Calculated properties

1. amorphous MoO3 with 4.1 × 10¹⁴ OH/cm² (model of Mo native oxide), reaction C6H11* + H2O → C6H12O + H* at a full inhibitor layer of 3-hexyne (bound by hexyne + H* → C6H11*; 2.7 per nm²), 1.46 nm² cell, gas at 10 Pa: transition-state theory on optB88-vdW//r2SCAN+rVV10 (remark: r2SCAN+rVV10 missed its lab check on layers' densities and losses; a higher saddle may lie on the way; an unconfirmed saddle; one patch of a glass that a learned potential made; with estimated vibrations) log10 of the rate constant from the adsorbed state in s⁻¹ at 250 °C -3.5
2. bare Cu(111) slab, reaction Ir(MeCp)(chd) → Ir(chd)* + MeCp* (Ir(MeCp)(chd) = (1,3-cyclohexadiene)(methylcyclopentadienyl)iridium) at a full inhibitor layer of aniline (bound by aniline → C6H6N* + ½ H2; 5.4 per nm²), less one molecule per cell,, 1.48 nm² cell, gas at 10 Pa: transition-state theory on optB88-vdW//r2SCAN+rVV10 (remark: not checked against measurements; a surface atom is drawn up, over an unknown barrier; from a constrained structure, not a true saddle; the inhibitors move aside, over an unknown barrier; with estimated vibrations) log10 of the rate constant from the adsorbed state in s⁻¹ at 250 °C -14.4
3. amorphous HfO2 surface with an OH density of 6.7 nm⁻², reaction O-H* + Hf(NEtMe)4 → O-Hf(NEtMe)3* + HNEtMe (Hf(NEtMe)4 = tetrakis(ethylmethylamido)hafnium), 1.19 nm² cell, gas at 10 Pa: transition-state theory on rev-vdW-DF2//r2SCAN+rVV10 (remark: this method missed its lab check on sticking probabilities; an upper limit; crowded by its periodic images; includes a rearrangement of the surface; one patch of a glass that a learned potential made) log10 of the rate constant from the adsorbed state in s⁻¹ at 250 °C 12.5
4. Si(100)-(2×1), with one NH2 and one H on each dimer, and every NH2 on the same side of the row, reaction [C4H9S]* + MoO2Cl2 → Cl* + [C4H9S]MoO2Cl at a full inhibitor layer of butanethiol (bound by BuSH + NH2* → C4H9S* + NH3; 3.4 per nm²), less one molecule per cell,, 1.18 nm² cell, gas at 10 Pa: transition-state theory on HSE06-D3(BJ)//r2SCAN+rVV10 (remark: not checked against measurements; with estimated vibrations) log10 of the rate constant from the adsorbed state in s⁻¹ at 400 °C 0.7